Bi2Ca2RbCs [P4mm, no. 99] / DFT (PBEsol) / bulk modulus B_0: 17 GPa